Simulation summary

When MoAl5 (P6322) is calculated with PET-OMat-S (machine-learned potential), the formation energy is -0.24 eV per atom.

When a freestanding sheet of tungsten sulfide WS2 (biaxially strained in plane by +2%) is calculated with HSE06@PBE, the ionization potential is 5.82 eV.